PBE run on CoMnTl2I6 [P-3m1] finished: formation enthalpy = -0.46 eV/atom